| compound | case | theory | mean internal parameter u |
|---|---|---|---|
| AlN (wurtzite), Mg content 16.7% and Hf content 16.7% of cation sites | (0001) film, equibiaxial strain -3%, one SQS realization, cell contents Al32Mg8Hf8N48 | r2SCAN+rVV10 | 0.3772 |